Computed values

monoclinic C$_{6}$H$_{4}$PbS$_{2}$ [P2$_{1}$/c] by r2SCAN+rVV10 shifted to the HSE06 gap => n (λ = 589 nm, E at 12° to a) 2.41, real part of the refractive index for E ∥ b at 589 nm 2.57, refractive index at 589 nm at 14° to the c axis 2.88
monoclinic RbAuI$_{3}$ [C2/m] by r2SCAN+rVV10 shifted to the HSE06 gap => real part of the refractive index for E ∥ b at 589 nm 1.32, refractive index for 589 nm light polarised parallel to the c-axis 1.42, refractive index along a* (λ = 589 nm) 2.33
RbNa2H3 [Immm] by r2SCAN shifted to the HSE06 gap => n (E ∥ a, λ = 589 nm) 1.68, real part of the refractive index for E ∥ b at 589 nm 1.66, refractive index for 589 nm light polarised parallel to the c-axis 1.69
orthorhombic Ba$_{2}$CaPd$_{3}$O$_{6}$ [Fmmm] by r2SCAN shifted to the HSE06 gap => n (E ∥ a, λ = 589 nm) 2.36, real part of the refractive index for E ∥ b at 589 nm 2.28, refractive index for 589 nm light polarised parallel to the c-axis 2.33
monoclinic K$_{2}$(O$_{2}$)F$_{2}$ [P2$_{1}$/c] by r2SCAN shifted to the HSE06 gap => refractive index along a* (λ = 589 nm) 1.34, real part of the refractive index for E ∥ b at 589 nm 1.34, refractive index for 589 nm light polarised parallel to the c-axis 1.43
Rb2Li2SrF7 [C2/m] by r2SCAN shifted to the HSE06 gap => refractive index at 589 nm at 40° to the c axis 0.33, real part of the refractive index for E ∥ b at 589 nm 1.26, n (λ = 589 nm, E at 48° to a) 1.35
monoclinic CdGaCl$_{5}$ [C2/c] by r2SCAN+rVV10 shifted to the HSE06 gap => n (λ = 589 nm, E at 15° to a) 1.78, real part of the refractive index for E ∥ b at 589 nm 1.79, refractive index at 589 nm at 13° to the c axis 1.83
tetragonal Tl$_{2}$CuNiCl$_{6}$ [I4/mmm] by r2SCAN+U shifted to the HSE06 gap => n(E ⊥ c) at 589 nm 3.38, refractive index for 589 nm light polarised parallel to the c-axis 2.34
Fr2GeB4O9 [C2] by r2SCAN shifted to the HSE06 gap => real part of the refractive index for E ∥ b at 589 nm 1.63, refractive index at 589 nm nearly normal to the bc plane 1.64, refractive index at 589 nm at 3° to the c axis 1.66
orthorhombic CoICl [Pna2$_{1}$] by r2SCAN+U+rVV10 shifted to the HSE06 gap => n (E ∥ a, λ = 589 nm) 1.99, real part of the refractive index for E ∥ b at 589 nm 2.03, refractive index for 589 nm light polarised parallel to the c-axis 2.09
LiPbNpO5 [C2/c] by r2SCAN shifted to the HSE06 gap + SOC => n (λ = 589 nm, E at 51° to a) 2.14, real part of the refractive index for E ∥ b at 589 nm 2.27, refractive index at 589 nm at 26° to the c axis 2.34
trigonal Ag$_{2}$HfF$_{8}$ [P$\bar{3}$m1] by r2SCAN shifted to the HSE06 gap => n(E ⊥ c) at 589 nm 1.67, refractive index for 589 nm light polarised parallel to the c-axis 3.78